Simulation summary

CaY (space group P-3m1); r²SCAN; width of hyperbolic range 0.00 eV; mean interband ε2 from 800 to 2500 nm 27
Pd$_{4}$Sc$_{2}$CaGe$_{4}$ (space group Immm); r²SCAN; mean Bader charge (Ca) 1.42 e; mean Bader charge (Sc) 1.60 e; mean Bader charge (Pd) -0.70 e; mean Bader charge (Ge) -0.45 e
InZnCu$_{2}$Se$_{4}$ (space group I$\bar{4}$2m); r²SCAN; states at the Fermi level per eV per atom of its element (Cu 3d) 0.83; states at the Fermi level per eV per atom of its element (Zn 3d) 0.024; states at the Fermi level per eV per atom of its element (In 5s) 0.007; states at the Fermi level per eV per atom of its element (In 5p) 0.036; states at the Fermi level per eV per atom of its element (Se 4p) 0.60
tetragonal perovskite strontium chromite; r²SCAN+U; wavelength (dip in reflectance) 640 nm; reflectance (dip in reflectance) 15 %
Na2NpTaN4 (space group P2/m); r²SCAN; volume 13 Å³/atom
BaZn$_{2}$As$_{2}$O$_{8}$ (space group R$\bar{3}$); HSE06; calculated band gap 4.8 eV
monoclinic Zn3AsBr3 (space group No. 6); r²SCAN+rVV10; energy above hull 0.0 meV/atom; cohesive energy 2.52 eV/atom; density 4.55 g/cm³
Mn$_{3}$O$_{4}$ (trimanganese tetraoxide) (space group I4$_{1}$/a); r²SCAN+U; Curie Weiss temperature -79 K [measured: Mn3O4 (I41/amd): Curie-Weiss temperature = -530 K]
MgZnGe (space group P4/nmm); r²SCAN; field gradient Vzz (Mg) -0.44 ×10²¹ V/m²; field gradient's asymmetry (Mg) 0.00; quadrupole coupling size (Mg) 2.11 MHz; highest NQR line (Mg) 0.634 MHz; field gradient Vzz (Zn) -1.29 ×10²¹ V/m²; field gradient's asymmetry (Zn) 0.00
In$_{3}$CuRh$_{4}$ (space group P4/mmm); r²SCAN; mean Bader charge (Rh) -0.58 e; mean Bader charge (Cu) 0.18 e; mean Bader charge (In) 0.71 e
Eu3Os2O10 (space group C2/m); r²SCAN; resistivity times mean free path along worst axis 79.6 ×10⁻¹⁶ Ω m²; spin polarisation of current 99 %
Ru3ZnSi2 (space group P4/mmm); r²SCAN; shear modulus 111 GPa; Young's modulus 288 GPa; Poisson ratio 0.30; density 9.26 g/cm³; hydrostatic bulk modulus 240 GPa; universal anisotropy index 0.04
YBaF$_{6}$ (space group P$\bar{1}$); r²SCAN; mean Bader basin volume (Ba) 23.8 Å³; mean Bader basin volume (Y) 11.9 Å³; mean Bader basin volume (F) 14.1 Å³
Ga$_{3}$ZnAg$_{3}$ (space group P6$_{3}$/m); r²SCAN; states at the Fermi level per eV per atom of its element (Ag 4d) 0.052; states at the Fermi level per eV per atom of its element (Zn 3d) 0.006; states at the Fermi level per eV per atom of its element (Ga 4s) 0.12; states at the Fermi level per eV per atom of its element (Ga 4p) 0.28
Nb$_{3}$SeS$_{3}$ (space group P6$_{3}$/m); r²SCAN; field gradient Vzz (Nb) -4.93 ×10²¹ V/m²; field gradient's asymmetry (Nb) 0.54; quadrupole coupling size (Nb) 38.1 MHz; highest NQR line (Nb) 6.20 MHz; field gradient Vzz (Se) 1.62 ×10²¹ V/m²; field gradient's asymmetry (Se) 0.00
NaCsSe (space group P4/nmm); r²SCAN+rVV10 shifted to the HSE06 gap; refractive index at long wavelengths 1.98; electronic permittivity 3.94; refractive index at 589 nm 2.08; birefringence at long wavelengths 0.015; birefringence at 589 nm 0.015; Abbe number 13